[DFT (r2SCAN)] baddeleyite-type hafnium dioxide, tungsten-for-hafnium substitution, charge +2: distance from W to O (the 7th nearest O) = 2.17 Å, stretching force constant between W and O (the 7th nearest O) = -1.4 eV/Å²